According to DFT (LDA), rhombohedral Sn2NCl [R-3m] has a Debye characteristic temperature from elastic data of 229.4 K. At the DFT-r2SCAN level, orthorhombic Mn2Fe3Ni7 [Fmmm] (remark: doubtful: it relaxed to a cell whose proportions differ from the given one's by over 8%) shows a N(E) within ~0.4 eV of E_F of 0.590 states/eV per atom, an electron spin polarization in an energy window around E_F of -52.15 % and a max. atomic spin moment m_s of 3.570 Bohr magnetons. At the HSE06@PBE level, rhombohedral ZrSiC2 [R3m] (+2.25% uniaxial strain along [0001], other dimensions held) shows a calculated band-gap energy of 1.76 eV. At the optB88-vdW level, hexagonal Ti3TaNb2C6 [P-6m2] shows a N(E) within ~0.4 eV of E_F of 0.432 states/eV per atom. At the DFT-PBE level, orthorhombic vanadium dioxide [Pmc2_1] (remark: not the ground state) shows a longest V–X distance (X = first-shell neighbor) of 2.048 Å. According to DFT-r2SCAN, rhombohedral ScAl3O6 [R32] (R32 order with 38% unlike pairs) (remark: doubtful: it includes the strain energy of another functional's geometry) has a relative energy vs. R3 ordering of 4.836 meV per atom. According to DFT (LDA), TaNb7N8 [Fmm2] has an atomic volume of 10.5 Å³ per atom. According to DFT-r2SCAN, trigonal Y2AlN3 [P-3m1] (at 10 GPa) has an atomic volume of 11.9 Å³ per atom. According to DFT-HSE06, orthorhombic HfVTi2O8 [Cmm2] has a max. atomic spin moment m_s of 0.805 Bohr magnetons. At the MS2 level, 2H-gallium phosphide shows a heat of formation of -0.40 eV atom⁻¹. In experiments on GaP (F-43m), the formation enthalpy is -101 kJ/mol. According to DFT-HSE06, orthorhombic KLaTi2O6 [Pmm2] has a calculated band-gap energy of 3.63 eV. According to DFT-r2SCAN, trigonal ordered Cd0.5Zn0.5S [P3m1] (P3m1 order with 25% unlike pairs) has a unit cell dimension a of 3.965 Å, a cell length c of 13.16 Å, a mass density of 4.483 g/cm³ and a mean nearest-neighbor separation of 2.403 Å. At the PET-OMat-S (machine-learned potential) level, MgMnF4 [Cmmm] shows a G_VRH of 33.72 GPa, a Young's modulus E in the Hill approximation of 89.54 GPa, a Poisson's ratio ν_H in the Hill approximation of 0.328, a speed of sound (longitudinal, polycrystalline) of 6.206 km s⁻¹, a shear sound speed (polycrystalline) of 3.142 km s⁻¹ and a Debye characteristic temperature from elastic data of 450.9 K. At the DFT-r2SCAN level, cubic potassium cadmium fluoride [Pm-3m] (on the lattice of KZnF3) shows a bulk elastic modulus of 192 GPa. At the DFT-PBEsol level, cubic barium zirconate [Pm-3m] (-2.4% uniaxial strain along [110], other dimensions held) shows a mean nearest-neighbor separation of 2.240 Å, a minimum distance from Zr to its nearest neighbors of 2.070 Å and a longest Zr–X distance (X = first-shell neighbor) of 2.095 Å. According to EAM (force field), rhombohedral NiAgAl2 [R3m] (+3% biaxial strain in the (0001) plane) has a strain energy of 14.13 meV per atom and a mean in-plane normal stress in the tension-positive convention of 4.462 GPa.